First-principles data

| crystal | space group | method | electronic density of states near the Fermi level (within about 0.2 eV) [states/eV per atom] | mean Fermi velocity ⟨v_F⟩ [10⁵ m/s] |
|---|---|---|---|---|
| trigonal B2NSb | P3m1, No. 156 | rev-vdW-DF2 | 0.239 | 4.023 |